formula & space group & functional & result \\
\hline
thallium metavanadate & Pbcm, no. 57 & hybrid DFT (HSE06) & computed E$_{g}$ (direct) 4.08 eV; computed band gap in the presence of spin-orbit coupling 3.99 eV; computed smallest same-k valence-to-conduction gap with SOC 4.06 eV \\
(NO$_{2}$)PF$_{6}$ & Cmmm, no. 65 & hybrid DFT (HSE06) & computed E$_{g}$ (direct) 5.63 eV; computed band gap in the presence of spin-orbit coupling 5.57 eV \\
RbHf$_{2}$Cl$_{9}$ & P2/c, no. 13 & r2SCAN+rVV10 & computed E$_{g}$ (direct) 4.37 eV; computed band gap in the presence of spin-orbit coupling 4.24 eV \\
NaGaSi$_{2}$O$_{6}$ & C2/c, no. 15 & hybrid DFT (HSE06) & computed E$_{g}$ (direct) 6.55 eV; computed band gap in the presence of spin-orbit coupling 6.45 eV \\